First-principles data

1. Al₂SbP (I4̄2d, tetragonal), at 1 gigapascals: DD-PBE0 onset of strong absorption (10 per μm) 2.833 eV, reflectance at 589 nm 29.31 %, refractive index at 589 nm 3.356, extinction coefficient at 589 nm 0.125, refractive index at 193 nm 1.335, extinction coefficient at 193 nm 2.631
2. Mg2Ge5ZnO8 (P4mm), at 1.5 GPa: B3LYP onset of strong absorption (10 per μm) 4.190 eV, reflectance at 589 nm 15.56 %, refractive index at 589 nm 2.303, extinction coefficient at 589 nm 0.000, refractive index at 193 nm 2.493, extinction coefficient at 193 nm 1.353
3. Sr₂TeSe₂ (I4/mmm, tetragonal): PBEsol onset of strong absorption (10 per μm) 1.900 eV, reflectance at 589 nm 32.45 %, refractive index at 589 nm 3.545, extinction coefficient at 589 nm 0.580, refractive index at 193 nm 1.649, extinction coefficient at 193 nm 1.727
4. HgSb2SeSCl2 (Cm): HSE06 onset of strong absorption (10 per μm) 1.792 eV, reflectance at 589 nm 36.61 %, refractive index at 589 nm 3.776, extinction coefficient at 589 nm 1.008, refractive index at 193 nm 1.116, extinction coefficient at 193 nm 1.952